| Formula | System | Theory | Remark | Result |
|---|---|---|---|---|
| orthorhombic germanium selenide | point defect N_Se, in the growth that favours it most | r²SCAN+rVV10 with HSE06 band edges | - | formation energy with Fermi level in mid gap 1.94 eV |
| Zr3Si2/Cd2SeTe(001) interface | - | r²SCAN with HSE06 band edges | this method failed its lab check | electron barrier -0.10 eV |